Simulation summary

Formula, Space group, Case, Method, Result
Sb2SeTe2, -, sheet, LDA (VWN), calculated direct band gap 0.848 eV
Hf3Ge3N8, "P-6, hexagonal", -, PET-OMAD-S+D3(BJ) (machine-learned potential), cell volume per atom 14 Å^3/atom